Within HSE06, F on O's site next to Si on Hf's site in HfO2 (Pca21) (charge 0, spin 1/2, on the O site with 3 Hf at a mean 2.10 Å, about C1 symmetry, nucleus: Hf with 7 O at 2.02 to 2.26 Å, 3.39 Å from the atom with the most spin) (remark: this charge is never the stable one; the electron may be partly the host's own; the isotropic part lacks core polarization) is found to have an isotropic component of the ¹⁷⁷Hf hyperfine tensor of 15.3 MHz and a ¹⁷⁷Hf dipolar HFC A_dip (A∥ = A_iso + 2A_dip) of 1.01 MHz.